Crystal; System; Theory; Remark; Result
o-HfO2 (Pca21) with 6.25 cation % Y filled layer by layer into adjacent cation planes stacked along [001] and compensating vacancies at 1.56% of the O positions; Hf30Y2O63 cell at zero stress, coherent polarization reversal along the Pbcm pathway, O ions moving across the cation planes; DFT-r2SCAN; not checked against measurements; "switching barrier Eb 166.5 meV per formula unit; total energy change on polarization reversal with the dopant configuration frozen -0.1 meV per formula unit; ½ΔP on switching, c-axis component 67.2 μC/cm²"
wurtzite AlN:O with 6.25% anion-site substitution and 2.08% of cation sites vacant for charge compensation; (0001) film at 0% biaxial strain, Al47N45O3 cell, uniform polarization reversal through the layered hexagonal structure; DFT (LDA); not checked against measurements; "switching barrier Eb 372.4 meV per formula unit; total energy change on polarization reversal with the dopant configuration frozen 0.0 meV per formula unit"
Ca-Si co-doped wurtzite Al0.67Sc0.33N with 8.33% Ca and 8.33% Si on the cation sites; no applied stress, one quasirandom Al24Sc16Si4Ca4N48 supercell, single-domain homogeneous reversal by way of the h-BN-type structure; r²SCAN+rVV10; not checked against measurements; "switching barrier Eb 118.8 meV per formula unit; total energy change on polarization reversal with the dopant configuration frozen 6.6 meV per formula unit; ½ΔP on switching, c-axis component 108.3 μC/cm²"
wurtzite AlN with Mg on 16.7% of the cation sites and Ti on 16.7% of the cation sites; (0001) film at -2% biaxial strain, one quasi-random Al32Mg8Ti8N48 cell, lowest unconstrained path found for polarization reversal in 48 formula units; DFT (LDA); not checked against measurements; switching barrier Eb 80.8 meV per formula unit
Sr-doped polar orthorhombic Hf0.5Zr0.5O2 (Pca2₁) with Sr on 6.25% of cation sites and charge-compensating vacancies on 3.12% of O sites; (001)-oriented film at 0% epitaxial strain, biaxial, one Hf15Zr15Sr2O62 special quasirandom structure, uniform switching in which polar layers become spacers and vice versa; DFT (LDA); not checked against measurements; "switching barrier Eb 54.5 meV per formula unit; total energy change on polarization reversal with the dopant configuration frozen 49.7 meV per formula unit; ½ΔP on switching, c-axis component 39.4 μC/cm²"
Pca21-phase ZrO2 doped with 6.25% Al and 3.12% Si (cation-site basis) and containing 1.56% compensating O vacancies (O-site basis); zero stress, single Zr29Al2SiO63 SQS, homogeneous polarization switching via Pbcm, O ions crossing the cation planes; DFT-r2SCAN; "not checked against measurements; the polar phase is strongly distorted"; "switching barrier Eb 154.1 meV per formula unit; total energy change on polarization reversal with the dopant configuration frozen 8.4 meV per formula unit; ½ΔP on switching, c-axis component 84.0 μC/cm²"
wurtzite AlN with Zn on 16.7% of the cation sites and Hf on 16.7% of the cation sites; (0001) film at 0% biaxial strain, one quasi-random Al32Zn8Hf8N48 cell, lowest unconstrained path found for polarization reversal in 48 formula units; r²SCAN+rVV10; not checked against measurements; switching barrier Eb 74.5 meV per formula unit
Y/H co-substituted polar orthorhombic HfO2, Y at 3.12% of the cation sublattice and H at 1.56% of the anion sublattice; zero stress, single Hf31YO63H SQS, homogeneous polarization switching via Pbcm, O ions crossing the cation planes; HSE06 on r²SCAN+rVV10 geometries; not checked against measurements; switching barrier Eb 194.7 meV per formula unit
polar orthorhombic (Pca21) HfO2 with Al on 6.25% of the cation sites and Nb on 6.25% of the cation sites; (001) film at -2% biaxial strain, one quasi-random Hf28Al2Nb2O64 cell, uniform polarization reversal with the polar and spacer layers swapping roles; DFT-PBEsol; not checked against measurements; "switching barrier Eb 79.6 meV per formula unit; total energy change on polarization reversal with the dopant configuration frozen 9.2 meV per formula unit; ½ΔP on switching, c-axis component 57.6 μC/cm²"
La-doped polar orthorhombic HfO2 (Pca2₁) with La on 6.25% of cation sites and charge-compensating vacancies on 1.56% of O sites; film orientation (111), -2% biaxial strain, single quasi-random Hf30La2O63 supercell, lowest unconstrained path located for switching 32 formula units; DFT-r2SCAN; not checked against measurements; switching barrier Eb 53.1 meV per formula unit
Li-Ti co-doped wurtzite GaN with 2.08% Li and 4.17% Ti on the cation sites; no applied stress, one quasirandom Ga45Ti2LiN48 supercell, single-domain homogeneous reversal by way of the h-BN-type structure; r²SCAN+rVV10; not checked against measurements; "switching barrier Eb 418.9 meV per formula unit; total energy change on polarization reversal with the dopant configuration frozen -0.6 meV per formula unit; ½ΔP on switching, c-axis component 133.1 μC/cm²"
ZrO2 (polar orthorhombic, No. 29) doped with Ca and W on 3.12% and 3.12% of the cation sites respectively; zero stress, single Zr30CaWO64 SQS, homogeneous polarization switching via Pbcm, O ions crossing the cation planes; DFT (LDA); not checked against measurements; "switching barrier Eb 130.5 meV per formula unit; total energy change on polarization reversal with the dopant configuration frozen 0.0 meV per formula unit; ½ΔP on switching, c-axis component 66.6 μC/cm²"
Zn-Zr co-doped wurtzite AlN with 8.33% Zn and 8.33% Zr on the cation sites; ε = +3% (biaxial), (0001) film, Al40Zn4Zr4N48 SQS supercell, collective wurtzite-to-wurtzite inversion via the layered-hexagonal geometry; HSE06 on r²SCAN+rVV10 geometries; not checked against measurements; switching barrier Eb 171.6 meV per formula unit
Zn-Ge co-doped wurtzite AlN with 25% Zn and 25% Ge on the cation sites; zero external stress, single Al24Zn12Ge12N48 SQS cell, lowest-lying free (unconstrained) switching path found, 48-f.u. cell; HSE06 on r²SCAN+rVV10 geometries; not checked against measurements; switching barrier Eb 99.7 meV per formula unit
wurtzite AlN with Mg on 8.33% of the cation sites and Zr on 8.33% of the cation sites; (0001) film at -3% biaxial strain, one quasi-random Al40Mg4Zr4N48 cell, lowest unconstrained path found for polarization reversal in 48 formula units; DFT-r2SCAN; not checked against measurements; switching barrier Eb 86.5 meV per formula unit
polar orthorhombic (Pca21) ZrO2 with Y on 6.25% of the cation sites and W on 3.12% of the cation sites; stress-free, one quasi-random Zr29Y2WO64 cell, lowest unconstrained path found for polarization reversal in 32 formula units; r²SCAN+rVV10; not checked against measurements; switching barrier Eb 23.5 meV per formula unit